According to PET-OMAD-S (machine-learned potential), TaVS5 (I4mm) has a lowest optical phonon at the zone centre (negative if imaginary) of -44.22 cm⁻¹.
At the PET-OMAD-S (machine-learned potential) level, half-Heusler ZrCoBi shows a lowest optical phonon at the zone centre (negative if imaginary) of 178.1 cm⁻¹.
At the MACE-MPA-0 (machine-learned potential) level, YLuTa2O8 (P2) shows a lowest optical phonon at the zone centre (negative if imaginary) of 56.74 cm⁻¹.
At the PET-OMat-S (machine-learned potential) level, NbSiC2 (P6_3mc) shows a lowest optical phonon at the zone centre (negative if imaginary) of 65.17 cm⁻¹.
In experiments on MgS (Fm-3m), the refractive index is 2.271 (at 589 nm, 298 K). In experiments on MgS (rock-salt, Fm-3m), the electronic permittivity is 5.11. According to GGA-PBEsol, B4 MgS has a lowest optical phonon at the zone centre (negative if imaginary) of 85.13 cm⁻¹, a mean electronic relative permittivity of 4.139, a long-wavelength refractive index (mean over directions) of 2.034 and a birefringence (extraordinary less ordinary index) of 0.029.
At the MACE-MPA-0+D3(BJ) (machine-learned potential) level, P4O3S3 (C2) shows a lowest optical phonon at the zone centre (negative if imaginary) of 25.98 cm⁻¹.
According to GGA-PBEsol, Cu2AuAl (Fm-3m) (at 2.5 GPa) has a lowest optical phonon at the zone centre (negative if imaginary) of 161.9 cm⁻¹.
At the PBE+D3(BJ) level, Rb4PBr (P-6m2) shows a lowest optical phonon at the zone centre (negative if imaginary) of 36.81 cm⁻¹.
According to PET-OMAD-S (machine-learned potential), Ta2S5 (I4/mmm) has a lowest optical phonon at the zone centre (negative if imaginary) of -66.62 cm⁻¹.
At the GGA-PBEsol level, Ba2ZrPbO6 (I4/m) (+1.6% biaxial (001) strain at constant perpendicular cell length) shows a lowest optical phonon at the zone centre (negative if imaginary) of -46.93 cm⁻¹, a mean electronic relative permittivity of 5.392 and a long-wavelength refractive index (mean over directions) of 2.322.
At the r2SCAN+rVV10 level, TiS2 (P-3m1) (biaxial ε∥ = +1%, (0001) plane) shows a lowest optical phonon at the zone centre (negative if imaginary) of 142.7 cm⁻¹.
According to GGA-PBE, FeSi-type OsSi (P2_13) has a lowest optical phonon at the zone centre (negative if imaginary) of 121.7 cm⁻¹.
According to SevenNet-l3i5+D3(BJ) (machine-learned potential), ordered InTe0.5Se0.25S0.25 (P3m1) has a lowest optical phonon at the zone centre (negative if imaginary) of 16.39 cm⁻¹.
At the r²SCAN level, RuPt (R-3m) (biaxial ε∥ = +1%, (0001) plane) shows a lowest optical phonon at the zone centre (negative if imaginary) of 116.6 cm⁻¹.
At the MACE-MPA-0 (machine-learned potential) level, a free-standing 2D crystal of ordered In0.5Ga0.5S (biaxial in-plane strain ε = -1%) shows a lowest optical phonon at the zone centre (negative if imaginary) of 59.60 cm⁻¹.
At the GGA-PBE level, Li2TaSbO6 (R3) (at a pressure of 9 GPa) shows a lowest optical phonon at the zone centre (negative if imaginary) of 184.2 cm⁻¹, a mean electronic relative permittivity of 4.571, a long-wavelength refractive index (mean over directions) of 2.138 and a birefringence (extraordinary less ordinary index) of 0.048.